formula  system  theory  remark  log10 of the reaction probability per collision from the gas (300 °C, if the layer doesn't block it)
bond-breaking step RuOF4* → RuF4* + oxygen adatom on ruthenium (0001) with a preadsorbed C2H5 density of 4.9 nm⁻²  slab area 1.02 × 10⁻¹⁴ cm² per cell  harmonic transition-state theory on rev-vdW-DF2  this method missed its lab check on clean surfaces' barriers; the layer has a lower arrangement that the search missed; the saddle has no imaginary mode on a rigid slab; the search may have missed a lower arrangement of the layer; any barrier to entering the layer is left out; may be too fast, as any rise to the separated fragments isn't counted  0.0
elementary step Al(CH3)3* → Al(CH3)2* + CH3* on Rh(111) at an Cl precoverage of 6.0 nm⁻²  slab area 1.01 × 10⁻¹⁴ cm² per cell  harmonic transition-state theory on optB88-vdW//rev-vdW-DF2  the same calculation in rev-vdW-DF2 missed its lab check on clean surfaces' barriers; the layer rearranges into a higher form than its reference, and a lower one may exist; any barrier to entering the layer is left out; may be too fast, as any rise to the separated fragments isn't counted  0.0